At the hybrid DFT (HSE06) level, PbBi2O6 (P-31m, no. 162) (at the lattice parameters of CaBi2O6) shows a calculated smallest direct gap of 1.607 eV.
At the hybrid DFT (HSE06) level, SnPb7Se4Te4 (Pm, no. 6) ((010) plane strained biaxially by -0.8%) shows a calculated smallest direct gap of 0.673 eV.
According to RS-DDH, RbSeO4 (P-1, no. 2) (at the lattice parameters of KSeO4) has a calculated smallest direct gap of 7.486 eV.
At the rVV10 level, 2H-SnS2 (P-3m1, no. 164) ([1-100], [11-20] shear strain component = +3.6%) shows a calculated smallest direct gap of 1.854 eV. When unstrained SnS2 (CdI2 type, P-3m1) is measured, the smallest direct gap is 2.88 eV (single crystal, forbidden direct transitions, optical absorption).
According to GW (G0W0 from PBE), Si2GeO6 (C2, no. 5) has a calculated smallest direct gap of 8.055 eV.
At the TASK level, Ba3Be3As2PH3 (R3, no. 146) ((10-10) plane strained biaxially by +1.6%) shows a calculated smallest direct gap of 2.862 eV.
At the HSE06+D3 level, C10H10Au2Cl2N2S2 (P-1, no. 2) shows a calculated smallest direct gap of 3.124 eV.
At the DSH level, UBi2O6 (P-3m1) (+0.5% biaxial strain in the (0001) plane) shows a calculated smallest direct gap of 3.745 eV.
At the PBEsol0 level, Ga4TeSeS2 (P1, no. 1) shows a calculated smallest direct gap of 2.475 eV.
At the revM11 level, C7H9NO2S (P1) shows a calculated smallest direct gap of 10.57 eV.
At the rev-vdW-DF2 level, C2I4O2Pt2 (C2/c, no. 15) (under 2 GPa pressure) shows a calculated smallest direct gap of 1.220 eV.
At the hybrid DFT (HSE06) level, Gd2S3-type Y2O3 (Pnma) (-3% uniaxial strain along [010], other dimensions held) shows a calculated smallest direct gap of 4.259 eV, an energy relative to the unstrained cell of 13.94 meV/atom and a uniaxial stress, positive in tension of -11.69 GPa. Experiment gives unstrained Y2O3 (Ia-3) a band gap of 5.7 eV.
According to hybrid DFT (HSE06), SrPbPI (Pmm2, no. 25) has a calculated smallest direct gap of 1.732 eV and a median energy of the optical transitions of 4.369 eV.
At the HSE06+D3(BJ) level, C7H5Br2NO2 (P-1, no. 2) (under 2 GPa pressure) shows a calculated smallest direct gap of 3.766 eV and a hole mass (harmonic mean over directions) of 2.291 m_e.
According to hybrid DFT (HSE06), Ga2Al3BAs6 (Cm, no. 8) (under biaxial strain of +2.4% in the (010) plane, other dimensions fixed) has a calculated smallest direct gap of 1.186 eV.
According to hybrid DFT (HSE06), Pb2ZnSTe2 (I4/mmm, no. 139) (at the lattice parameters of Pb2CdSTe2) has a calculated smallest direct gap of 1.600 eV.
At the non-SCC DFTB+LJ (tight binding) level, C20H18 (C2, no. 5) (under 3 GPa pressure) shows a calculated smallest direct gap of 3.840 eV.
At the DD-r²SCANH level, Na2CdSnCl6 (R3, no. 146) shows a calculated smallest direct gap of 5.084 eV.
At the DD-PBE0 level, Sn2H7N3O2 (P-1) shows a calculated smallest direct gap of 5.141 eV.
According to DSH, C17H15NS4 (P1, no. 1) has a calculated smallest direct gap of 2.615 eV.
At the hybrid DFT (HSE06) level, Rb3SbO4 (Imm2, no. 44) (at the lattice parameters of Cs3SbO4) shows a calculated smallest direct gap of 3.892 eV.
According to v2-sregTM, CaCu2S2 (P-3m1) has a calculated smallest direct gap of 1.267 eV.
At the AK13 level, C2H10BN (P2_1/c, no. 14) shows a calculated smallest direct gap of 9.740 eV.
According to hybrid DFT (HSE06), Hf3SiO8 (I-42m) has a calculated smallest direct gap of 6.562 eV.
At the hybrid DFT (HSE06) level, BeZn2Se2Te (P3m1, no. 156) shows a calculated smallest direct gap of 1.688 eV and a hole mass (harmonic mean over directions) of 0.334 m_e.
According to hybrid DFT (HSE06), Mg6TiO8 (Fm-3m, no. 225) (under uniaxial strain of +1% in the [001] direction) has a calculated smallest direct gap of 5.582 eV, a hole mass (harmonic mean over directions) of 1.892 m_e, an energy relative to the unstrained cell of 0.619 meV/atom and a uniaxial stress, positive in tension of 1.970 GPa.
At the DFT-LDA level, CO2 (Cmce, no. 64) (under 4 GPa pressure) shows a calculated smallest direct gap of 7.337 eV.
At the DFT (PBEsol) level, a nanosheet of ScAlCl6 (biaxial in-plane strain ε = +1.5%) shows a calculated smallest direct gap of 3.819 eV.
At the v2-sregTM level, Sn3Pt2S7Se3 (P3m1, no. 156) shows a calculated smallest direct gap of 1.124 eV.
According to optB88-vdW, C12H7NO3 (P-1) (at 2 GPa) has a calculated smallest direct gap of 1.929 eV.
At the hybrid DFT (HSE06) level, Al7P2As3Bi2 (R3m, no. 160) ((0001) plane strained biaxially by +1.6%) shows a calculated smallest direct gap of 0.386 eV.
According to hybrid DFT (HSE06), In3Ga5Sb5As3 (Pmm2) (+0.5% biaxial strain in the (100) plane) has a calculated smallest direct gap of 0.243 eV.